compound, theory, interface energy [J/m²]
Pd2B contact on BP(110), r2SCAN meta-GGA, 1.28
Ni2B contact on c-BN(001), r2SCAN meta-GGA, 3.96
ZrNi contact on Ge(100), r2SCAN meta-GGA, 0.06
Nb5Si3 contact on AlGaN2(0001), r2SCAN meta-GGA, 1.83
"Y3Si5 on Si(111), with segregated Bi", r2SCAN meta-GGA, 0.68
Mg2Cu contact on diamond(111), r2SCAN meta-GGA, 2.86
CuAl2 on AlGaN2(000-1), r2SCAN meta-GGA, 0.63
C49-TiSi2 on AlGaAs2(110), r2SCAN meta-GGA, 1.29